First-principles data

Crystal; Space group; Case; Method; Remark; Result
Ti4TaIr; C2/m; -; DFT (r2SCAN); -; B0 163 GPa
ordered CuHf0.125Ti1.875O5; No. 1; -; DFT (r2SCAN); -; total magnetic moment per atom 0.00 μB/atom
AgIn3P2Te2; P-4m2; interstitial In; r2SCAN+rVV10; may include the filling of a band, with the framework broken; E_bind (single In interstitial) -1.72 eV
YMoN3; No. 15; -; DFT (r2SCAN); -; formation energy per atom -1.12 eV atom⁻¹
beta-Ga2Se3; Cc; -; r2SCANh; -; total magnetic moment per atom 0.00 μB/atom
mullite-type GdMn2O5; -; -; r2SCAN+U; -; formation energy per atom -2.64 eV atom⁻¹
Zn2Ti3O8; No. 186; substitutional indium impurity at the titanium site; r2SCAN, against HSE06's band edges; -; "acceptor ionization energy ΔEA from the valence band edge 0.79 eV; deepest defect level measured from the nearest band edge 0.79 eV"
Sc7As2Te2; No. 44; (010) face; DFT (r2SCAN); on the Sc side of (010), next to Sc, at a higher saddle than the lowest, with the bond at 1.22 Å; DFT-r2SCAN transition-state energy for bond cleavage in H2O -0.951 eV